Q: What does hybrid DFT (HSE06) give for W₂PoO₈ (space group Fd3̄m, cubic)?
A: The computed band gap is 5.07 eV.

Task: estimate the r2SCAN+rVV10 result for AgBi₂SbO₆ (space group Pc, monoclinic).
Answer: computed band gap 2.61 eV

Task: estimate the r2SCAN+U result for CuRh2O4 (space group I41/amd).
Answer: computed band gap 0.00 eV

Q: What does DFT (r2SCAN) give for BaInNb₂N₅ (space group Pna2₁, orthorhombic)?
A: The computed band gap is 2.44 eV.

Task: estimate the hybrid DFT (HSE06) result for BaNd2CuO5 (space group P4/mbm) (remark: 4f levels left out).
Answer: computed band gap 3.59 eV

Q: What does r2SCAN+rVV10 give for YBiSnO₆ (space group P2₁/c, monoclinic)?
A: The computed band gap is 0.80 eV.

Q: What does DFT (r2SCAN) give for Au₆AlSi (space group C2, monoclinic)?
A: The computed band gap is 0.00 eV.

Q: What does r2SCAN+rVV10 give for Ga5BiP4 (space group P3m1)?
A: The computed band gap is 0.00 eV.

Q: What does r2SCAN+U give for AlMo(BO3)2 (space group R32)?
A: The computed band gap is 4.05 eV.

Q: What does DFT (r2SCAN) give for Os₂SnB (space group Pmmn, orthorhombic)?
A: The computed band gap is 0.00 eV.

Q: What does DFT (r2SCAN) give for Mn₅FeGe₃ (space group P6₃/mcm, hexagonal)?
A: The computed band gap is 0.00 eV.

Task: estimate the hybrid DFT (HSE06) result for NaAlO₂ (space group P4₁2₁2, tetragonal).
Answer: computed band gap 5.53 eV

Q: What does hybrid DFT (HSE06) give for YZrO₂N (space group P3̄m1, trigonal)?
A: The computed band gap is 3.25 eV.

Q: What does r2SCAN+rVV10 give for TeI₂ (space group P4₂/mnm, tetragonal)?
A: The computed band gap is 0.87 eV.

Q: What does r2SCAN+U give for NiPd₂O₃ (space group Cm, monoclinic)?
A: The computed band gap is 0.00 eV.

Q: What does hybrid DFT (HSE06) give for CaMgTe₂ (space group I4̄2d, tetragonal)?
A: The computed band gap is 3.53 eV.